DFT results

According to PBE0-D3(BJ)/SMD//B3LYP-D4, H3PO4-facilitated water attack on cluster-modeled SiCN (SiF3-N(CH3)2) with Si-N bond rupture in an aqueous medium (3 added explicit waters, c(etchant) = 1 mol/L, along the associative path) (remark: this method missed its lab check) has a ΔG(separated reactants → reactant complex) at 25 °C of 22.2 kJ/mol, a Gibbs energy of activation for TS1 measured from the separated reactants (Si-O formation and H transfer, 25 °C) of 29.4 kJ/mol, a G(first intermediate, adduct) − G(separated reactants) at 25 °C of -47.0 kJ/mol, a ΔG of TS2 vs. separated reactants (Si–O formation, 25 °C) of -14.2 kJ/mol, a G(INT2, adduct) − G(separated reactants) at 25 °C of -57.8 kJ/mol and a ΔG of TS3 vs. separated reactants (Si-O bond breaking, 2 H transfers, 25 °C) of 1.0 kJ/mol.
At the PBEsol on r2SCAN geometries level, vacancy-mediated Rh diffusion in Ta (space group Im-3m) (Ta-site substitutional–vacancy pair, vacancy also on the Ta site) (remark: the same calculation in r2SCAN missed its lab check on differences between solutes) shows an E_a for diffusion, equilibrium c_v of 4.71 eV and an E_a for diffusion at constant c_v of 1.43 eV.